Simulation summary

With r²SCAN+rVV10, we obtain for the reaction H* + H* → H2(g) (recombinative desorption) at neighbouring atoms of two dimers in one row (Si-H and Si-H) on otherwise clean 2×1 surface of fully strained Si0.25Ge0.75(001) on Si, in-plane strain −3.0% (2.36 nm² slab cell) (remark: a state with two lone dangling bonds may have a lower, spin-polarized form; one random arrangement of the alloy) a zero-point correction to the reaction energy (to the separated products) of -0.16 eV.
With ωB97X-D3(BJ), we obtain for gaseous c-C4H6F2 (name: 1,1-difluorocyclobutane) a C-F bond length of 1.368 Å, a shortest C-C bond length of 1.528 Å, a longest C-C bond length of 1.553 Å and a C-H bond length of 1.090 Å.